InGaAl2N4 in Pm, neutral In vacancy, 32-site supercell by PBE => net spin moment of the cell 3 μB, largest spin moment on one atom 0.234 μB
Sn<sub>3</sub>GeO<sub>8</sub> in Immm, Bi substitutional on Sn (Bi<sub>Sn</sub>) (site 2 of 2), site fraction 1/6 by PBEsol (remark: doubtful) => net spin moment of the cell 0.089 μB, largest spin moment on one atom 0.017 μB
Be<sub>4</sub>TeO<sub>7</sub> in F-43m, Cl substitutional on O (Cl<sub>O</sub>) (4-fold site), site fraction 1/28 by PBEsol (remark: doubtful) => net spin moment of the cell 0.370 μB, largest spin moment on one atom 0.024 μB
SD-Li<sub>2</sub>PNO<sub>2</sub>, Sn substitutional on P (Sn<sub>P</sub>), site fraction 1/6 by r2SCAN => net spin moment of the cell 1 μB, largest spin moment on one atom 0.468 μB